Simulation summary

Mo₄Gd₂O₁₅ [P-1, No. 2] was studied in r2SCAN+U, where its ρ equals 4.88 g/cm^3 and its energy above the lowest-energy combination of other phases equals 1 meV atom⁻¹.

The (10-17) surface of Li4YAs2 [R-3m] was studied in r²SCAN, where its work function equals 3.37 eV.